DFT results

With PBE, we obtain for Br2INaSn (P4/mmm) (remark: doubtful: the gap is so narrow that the bands may be inverted) a me* of 0.06 m_e. With PBE, we obtain for Al3O6Sc (P-3m1) (under an applied pressure of 8 GPa) a frequency of the lowest Γ-point optical mode (negative values denote imaginary frequencies) of 141.8 cm⁻¹ and a relative permittivity εr (electronic contribution, averaged over directions) of 3.651. Calculations on AuCoSe2 (R3m) with revPBE yield a calculated Eg of 0.00 eV. With SCAN, we obtain for O7SSi2Sn2 (Cm) a me* of 0.33 m_e. Calculations on Cu2NiTi3S8 (R-3m) (-1.6% biaxial strain in the (0001) plane) with PBE yield a DOS within ~0.4 eV of EF of 0.427 states/eV per atom, an electron spin polarization in an energy window around EF of 10.23 %, a largest atomic spin magnetic moment of 0.706 μB, a strain energy Es of 4.528 meV atom⁻¹ and a mean biaxial stress (tension positive) of -2.413 GPa. With PBE, we obtain for Ge2IrNi3Si2 (I4mm) (uniaxially strained by -2% along [110]) a DOS within ~0.2 eV of EF of 0.226 states/eV per atom, a strain energy Es of 0.251 meV atom⁻¹ and a σ (uniaxial, tension positive) of -0.578 GPa. With PBEsol, we obtain for half-Heusler IrMnSb ((111)-plane biaxial strain: +2.25%) a DOS within ~0.2 eV of EF of 0.481 states/eV per atom, an average electron speed at the Fermi level of 4.061 10⁵ m/s, an electron spin polarization in an energy window around EF of 50.81 %, a largest atomic spin magnetic moment of 3.263 μB, a strain energy Es of 12.45 meV atom⁻¹ and a mean biaxial stress (tension positive) of 4.678 GPa. Calculations on O2Si (P3121) with SevenNet-l3i5+D3(BJ) (machine-learned potential) yield a frequency of the lowest Γ-point optical mode (negative values denote imaginary frequencies) of 128.1 cm⁻¹. With PBEsol, we obtain for D022 Al3Ti (under an applied pressure of 6 GPa) (remark: without LO-TO splitting) a top zone-centre optical mode of 375 cm⁻¹. With PBE, we obtain for Y5Ni5Ga (Cmcm) an a-axis length of 3.946 Å, a b-axis length of 10.09 Å and a lattice constant c of 21.58 Å. Calculations on LiNaPd6 (C2/m) (+2% equibiaxial strain in (001), other strain components zero) with r²SCAN yield a ⟨dNN⟩ of 2.733 Å, a distance from lithium to the closest atom in its first coordination shell of 2.708 Å and a longest center-to-vertex distance in the Li coordination polyhedron of 2.844 Å. With PBEsol, we obtain for Ce3ZrO8 (C2/m) (-0.75% biaxial strain in the (100) plane) (remark: doubtful) a me* of 6.30 m_e.